- initially clean Si(111)-(2×2) adatom–rest-atom surface after adsorption of 15.6 H atoms per nm², removal of one surface atom as SiH3(g), simulation cell with a 1.53 nm² cross-section parallel to the surface: r2SCAN+rVV10 (remark: not checked against measurements; a rebuilt layer, which a real surface needn't reach; an upper bound) ΔE_rem (minimum over sites found, any ligands supplied by the surface) 2.80 eV
- initially clean a-HfO2 after O → 2 F exchange at 2.5 O sites per nm², removal of one surface atom as HfF4(g), simulation cell with a 1.20 nm² cross-section parallel to the surface: r2SCAN+rVV10 (remark: not checked against measurements; a rebuilt layer, which a real surface needn't reach; an upper bound; one patch of a glass that a learned potential made) ΔE_rem (minimum over sites found, any ligands supplied by the surface) 6.19 eV
- rearranged model of amorphous InGaZnO4 with OH termination in which bromine replaces 6.9 OH groups per square nanometer, removal of one surface atom as GaBr3(g), simulation cell with a 1.16 nm² cross-section parallel to the surface: rev-vdW-DF2//r2SCAN+rVV10 (remark: not checked against measurements; a rebuilt layer, which a real surface needn't reach; an upper bound; one patch of a glass that a learned potential made) ΔE_rem (minimum over sites found, any ligands supplied by the surface) 2.96 eV
- initially bare Si0.5Ge0.5(100), with buckled dimers (p(2×2)), after adsorbing 6.5 F per nm², removal of one surface atom as SiF3(g), 1.23 nm² cell: RPBE//r2SCAN+rVV10 (remark: not checked against measurements; a rebuilt layer, which a real surface needn't reach; an upper bound; one random arrangement of the alloy) ΔE_rem (minimum over sites found, any ligands supplied by the surface) 2.44 eV
- initially bare Cu(110), after adsorbing 2.8 Br per nm², removal of one surface atom as Cu(g), 0.72 nm² cell: r2SCAN+rVV10 (remark: not checked against measurements; an upper bound) ΔE_rem (minimum over sites found, any ligands supplied by the surface) 4.41 eV
- bare Al(100) following oxygen adsorption, 0.8 × 10¹⁴ cm⁻² O added, removal of one surface atom as Al(g), simulation cell with a 1.27 nm² cross-section parallel to the surface: rev-vdW-DF2//r2SCAN+rVV10 (remark: not checked against measurements; a rebuilt layer, which a real surface needn't reach; an upper bound) ΔE_rem (minimum over sites found, any ligands supplied by the surface) 3.79 eV
- initially bare Ge(100), with buckled dimers (p(2×2)), after adsorbing 4.7 H per nm², removal of one surface atom as GeH4(g), 1.28 nm² cell: HSE06//r2SCAN+rVV10 (remark: not checked against measurements; an upper bound) ΔE_rem (minimum over sites found, any ligands supplied by the surface) 4.19 eV
- initially clean TiN(100) with 8.4 nm⁻² of N replaced, each by 2 O, removal of one surface atom as TiO2(g), simulation cell with a 0.71 nm² cross-section parallel to the surface: RPBE//r2SCAN+rVV10 (remark: not checked against measurements; a rebuilt layer, which a real surface needn't reach; an upper bound) ΔE_rem (minimum over sites found, any ligands supplied by the surface) 7.16 eV